Computed values

revTPSS run on MgCaSiCO6 in R3, no. 146 (remark: doubtful: it includes the strain energy of another functional's geometry) finished: energy of formation = -2.4 eV/atom
vdW-DF-cx run on NiBe in Pm-3m, no. 221 (remark: doubtful: it includes the strain energy of another functional's geometry) finished: energy of formation = -0.5 eV/atom
r2SCAN+D3(BJ)-ATM run on AuAgAs2O6 in C2/c, no. 15 (remark: doubtful: it includes the strain energy of another functional's geometry) finished: energy of formation = -0.8 eV/atom
vdW-DF2 run on CuCrBr4 in P2/m finished: energy of formation = -0.9 eV/atom
PBE run on NiPdGeSi in Pmn21, no. 31 finished: energy of formation = -0.4 eV/atom
PBE run on ZrAs2S6 in P42/m finished: energy of formation = -0.5 eV/atom
PW91 run on NiPtGeSi in P21/m, no. 11 (remark: doubtful: it includes the strain energy of another functional's geometry) finished: energy of formation = -0.5 eV/atom
SevenNet-l3i5 (machine-learned potential) run on AsP in C2, no. 5, isolated sheet, 1L nanosheet (remark: doubtful: it includes the strain energy of another functional's geometry) finished: energy of formation = 0.0 eV/atom
LDA run on InYBa2Se5 in Cmc21, no. 36 (remark: doubtful: it includes the strain energy of another functional's geometry) finished: energy of formation = -1.6 eV/atom
PBEsol run on V3Ta2CN4 in I4/mmm, no. 139 finished: energy of formation = -1.0 eV/atom
PBE+D3 run on CdCl2-type CdBr2, isolated sheet, 1L nanosheet finished: energy of formation = -1.0 eV/atom
rev-vdW-DF2 run on ZrTe5 in Cmcm, no. 63, isolated sheet, 1L nanosheet finished: energy of formation = -0.4 eV/atom
PBEsol run on chalcopyrite MgSiN2 in I-42d, no. 122 finished: energy of formation = -1.3 eV/atom
PET-MAD-S 1.6 (machine-learned potential) run on Ta2PdS6 in C2/m, sheet, 1 layer (remark: doubtful: it includes the strain energy of another functional's geometry) finished: energy of formation = -1.0 eV/atom
PBE+D4 run on AuAg3Mg4 in Im-3m, no. 229 finished: energy of formation = -0.3 eV/atom
PBEsol run on PdCo3 in Pmmm, no. 47 finished: energy of formation = 0.1 eV/atom
rev-vdW-DF2 run on AlBCO in P3m1, no. 156, isolated sheet, 1L nanosheet finished: energy of formation = -1.2 eV/atom
PBE run on MoTiW2Si8 in P-1, no. 2 finished: energy of formation = -0.4 eV/atom
PBE run on RuAl2 in I4/mmm (remark: doubtful: it includes the strain energy of another functional's geometry) finished: energy of formation = -0.7 eV/atom
SevenNet-l3i5 (machine-learned potential) run on Zn2CaSb2 in P-3m1, no. 164 finished: energy of formation = -0.5 eV/atom
PET-OMAD-S (machine-learned potential) run on Ge5Si2C in P3m1, no. 156 finished: energy of formation = 0.3 eV/atom
PBE run on Cd2HgZn2Se4S in Cm finished: energy of formation = -0.6 eV/atom
LDA run on BiSbS3 in R3m, no. 160 finished: energy of formation = -0.4 eV/atom
PBEsol run on ReCaSr2S6 in I4/m, no. 87 finished: energy of formation = -1.2 eV/atom